Calculated properties

Q: What does HSE06 on r2SCAN geometries give for an In atom (bonded to 5 O at 2.05 to 2.17 Å) in indium zinc oxide (amorphous, 1 In per 1 Zn) (defect-free, melt-quenched sample 2) (remark: such values missed their lab check, which had only other elements; a learned potential made the glass)?
A: The quadrupole coupling C_Q of ¹¹⁵In is 184 MHz.

Task: estimate the DFT-r2SCAN result for interstitial In in HfSiO4 (space group I41/amd) (in the lowest form on its migration path) (remark: a rival form or path lies close; not checked against measurements).
Answer: relaxation volume (charge +3, Fermi level at the valence band top) 18.0 Å³ and relaxation volume (charge +3, Fermi level at the conduction band bottom) 30.0 Å³

Q: What does RPBE ΔSCF on r2SCAN+rVV10 geometries give for a C atom (in C8H12Pt; bonded to 2 H and Pt, and to Ru of the surface) of reacted Pt(MeCp)Me3 (split into C8H12Pt (on Al and Ru), CH3 (on Al and Ru) and H (on Ru)) on bare RuAl(110) surface (coverage 1.00 × 10¹⁴ cm⁻²) (remark: its lab check passed, but had no case like this; other products may be lower)?
A: The core-level C 1s binding energy (from the Fermi level, calibrated to one measured line) is 283.45 eV.

Task: estimate the LAK on r2SCAN geometries result for a Ga atom (bonded to 4 O at 1.82 to 1.87 Å) (the lower in coupling of 2 such) in amorphous In-Ga-Zn oxide (In:Ga:Zn = 1:2:1) (defect-free, quenched sample 4) (remark: such values missed their lab check; a learned potential made the glass).
Answer: quadrupole coupling C_Q of ⁷¹Ga -17.4 MHz

Task: estimate the r2SCAN + defect scattering theory result for Cr_{Cu} in Cu (space group Fm-3m) (remark: the functionals differ widely).
Answer: residual resistivity in the dilute limit 3.09 μΩ cm per at.%

Q: What does PBEsol on rescaled r2SCAN geometries give for a free-standing 1.06 nm diameter [100] nanowire of Ta (space group Im-3m) (16 atoms per repeat, 300 K, current along the wire) (remark: not checked against measurements; run without spin, though it may be magnetic)?
A: The ballistic conductance is 13.5 G₀, the ballistic conductance per cross-sectional area is 1.21 ×10¹⁵ S/m², the ratio to the bulk's ballistic conductance per area is 0.654 and the ratio to the bulk's conductivity (at the same constant relaxation time) is 0.455.

Q: What does DFT-r2SCAN give for Si (space group Fd-3m) (stretched along [100] with all other stress components relaxed to a constant 8 GPa hydrostatic pressure, stress and strain in excess of their hydrostatic values) (remark: past the first instability in r2SCAN)?
A: The transverse strain (along [010], at 22.5% tensile strain) is -5.4 %, the transverse strain (along [010], at 23.8% tensile strain) is -6.1 %, the transverse strain (along [010], at 25% tensile strain) is -6.7 %, the transverse strain (along [010], at 26.2% tensile strain) is -7.6 % and the transverse strain (along [010], at 27.5% tensile strain) is -8.5 %.

Task: estimate the DFT-r2SCAN result for an In atom (bonded to 5 O; to 6 O without the defect; 2.40 Å from the defect) at an O vacancy (charge 0; the missing O was bonded to 3 In and 1 Ga; nearest metals Ga at 1.6 Å, In at 1.9 Å, In at 2.4 Å, In at 2.5 Å and In at 3.7 Å) in indium gallium oxide (amorphous, 3 In per 1 Ga) (remark: not checked against measurements; a learned potential made the glass; with the core hole its sign may differ).
Answer: initial-state In 1s binding-energy shift (relative to its element's mean in the defect-free film) 0.56 eV and initial-state In 1s binding-energy shift (relative to the same atom without the defect) 0.28 eV